{"compound": "gaseous ZnEt(nBu)", "system": "name: butyl(ethyl)zinc", "method": "G0W0@ωB97X-D3(BJ)//ωB97X-D3(BJ)", "remark": "not checked against measurements", "binding energy of occupied level 14, counted from the highest, with levels of like energy grouped [eV]": 19.0, "binding energy of occupied level 15, counted from the highest, with levels of like energy grouped [eV]": 19.7, "binding energy of occupied level 16, counted from the highest, with levels of like energy grouped [eV]": 20.4, "binding energy of occupied level 17, counted from the highest, with levels of like energy grouped [eV]": 22.9, "binding energy of occupied level 18, counted from the highest, with levels of like energy grouped [eV]": 23.6, "binding energy of occupied level 19, counted from the highest, with levels of like energy grouped [eV]": 25.0}
{"compound": "gaseous ZnCl(hfac)", "system": "name: chloro(hexafluoroacetylacetonato)zinc", "method": "G0W0@ωB97X-D3(BJ)//ωB97X-D3(BJ)", "remark": "not checked against measurements", "binding energy of occupied level 14, counted from the highest, with levels of like energy grouped [eV]": 17.1, "binding energy of occupied level 15, counted from the highest, with levels of like energy grouped [eV]": 17.2, "binding energy of occupied level 16, counted from the highest, with levels of like energy grouped [eV]": 17.4, "binding energy of occupied level 17, counted from the highest, with levels of like energy grouped [eV]": 17.4, "binding energy of occupied level 18, counted from the highest, with levels of like energy grouped [eV]": 17.6, "binding energy of occupied level 19, counted from the highest, with levels of like energy grouped [eV]": 18.2}
{"compound": "gaseous In(acac)", "system": "name: (acetylacetonato)indium", "method": "G0W0@ωB97X-D3(BJ)//ωB97X-D3(BJ)", "remark": "not checked against measurements", "binding energy of occupied level 14, counted from the highest, with levels of like energy grouped [eV]": 17.6, "binding energy of occupied level 15, counted from the highest, with levels of like energy grouped [eV]": 19.1, "binding energy of occupied level 16, counted from the highest, with levels of like energy grouped [eV]": 22.6, "binding energy of occupied level 17, counted from the highest, with levels of like energy grouped [eV]": 23.7, "binding energy of occupied level 18, counted from the highest, with levels of like energy grouped [eV]": 24.0, "binding energy of occupied level 19, counted from the highest, with levels of like energy grouped [eV]": 24.6}
{"compound": "gaseous Ga(OiPr)", "system": "name: isopropoxogallium", "method": "G0W0@ωB97X-D3(BJ)//ωB97X-D3(BJ)", "remark": "not checked against measurements", "binding energy of occupied level 14, counted from the highest, with levels of like energy grouped [eV]": 26.0, "binding energy of occupied level 15, counted from the highest, with levels of like energy grouped [eV]": 29.9}
{"compound": "gaseous GaMe(NMe3)", "system": "name: methyl(trimethylamine)gallium", "method": "G0W0@ωB97X-D3(BJ)//ωB97X-D3(BJ)", "remark": "not checked against measurements", "binding energy of occupied level 14, counted from the highest, with levels of like energy grouped [eV]": 24.6, "binding energy of occupied level 15, counted from the highest, with levels of like energy grouped [eV]": 29.2}
{"compound": "gaseous ZnEt(nPr)", "system": "name: ethyl(propyl)zinc", "method": "G0W0@ωB97X-D3(BJ)//ωB97X-D3(BJ)", "remark": "not checked against measurements", "binding energy of occupied level 14, counted from the highest, with levels of like energy grouped [eV]": 19.8, "binding energy of occupied level 15, counted from the highest, with levels of like energy grouped [eV]": 21.7, "binding energy of occupied level 16, counted from the highest, with levels of like energy grouped [eV]": 23.6, "binding energy of occupied level 17, counted from the highest, with levels of like energy grouped [eV]": 24.6}
{"compound": "gaseous AlCl(NMe2)2", "system": "name: chlorobis(dimethylamido)aluminium", "method": "G0W0@ωB97X-D3(BJ)//ωB97X-D3(BJ)", "remark": "not checked against measurements", "binding energy of occupied level 14, counted from the highest, with levels of like energy grouped [eV]": 20.3, "binding energy of occupied level 15, counted from the highest, with levels of like energy grouped [eV]": 22.9, "binding energy of occupied level 16, counted from the highest, with levels of like energy grouped [eV]": 24.5, "binding energy of occupied level 17, counted from the highest, with levels of like energy grouped [eV]": 27.5}
{"compound": "gaseous ZnEt(tBu)", "system": "name: (tert-butyl)(ethyl)zinc", "method": "G0W0@ωB97X-D3(BJ)//ωB97X-D3(BJ)", "remark": "not checked against measurements", "binding energy of occupied level 14, counted from the highest, with levels of like energy grouped [eV]": 16.4, "binding energy of occupied level 15, counted from the highest, with levels of like energy grouped [eV]": 17.9, "binding energy of occupied level 16, counted from the highest, with levels of like energy grouped [eV]": 19.8, "binding energy of occupied level 17, counted from the highest, with levels of like energy grouped [eV]": 22.0, "binding energy of occupied level 18, counted from the highest, with levels of like energy grouped [eV]": 23.6, "binding energy of occupied level 19, counted from the highest, with levels of like energy grouped [eV]": 24.8}
{"compound": "gaseous SnCl3(StBu)", "system": "name: (tert-butanethiolato)trichlorotin", "method": "G0W0@ωB97X-D3(BJ)//ωB97X-D3(BJ)", "remark": "not checked against measurements", "binding energy of occupied level 14, counted from the highest, with levels of like energy grouped [eV]": 22.3, "binding energy of occupied level 15, counted from the highest, with levels of like energy grouped [eV]": 23.0, "binding energy of occupied level 16, counted from the highest, with levels of like energy grouped [eV]": 24.8, "binding energy of occupied level 17, counted from the highest, with levels of like energy grouped [eV]": 25.6, "binding energy of occupied level 18, counted from the highest, with levels of like energy grouped [eV]": 26.5}
{"compound": "gaseous GaCl2(NiPr2)", "system": "name: dichloro(diisopropylamido)gallium", "method": "G0W0@ωB97X-D3(BJ)//ωB97X-D3(BJ)", "remark": "not checked against measurements", "binding energy of occupied level 14, counted from the highest, with levels of like energy grouped [eV]": 15.3, "binding energy of occupied level 15, counted from the highest, with levels of like energy grouped [eV]": 16.0, "binding energy of occupied level 16, counted from the highest, with levels of like energy grouped [eV]": 16.9, "binding energy of occupied level 17, counted from the highest, with levels of like energy grouped [eV]": 18.6, "binding energy of occupied level 18, counted from the highest, with levels of like energy grouped [eV]": 20.1, "binding energy of occupied level 19, counted from the highest, with levels of like energy grouped [eV]": 22.6}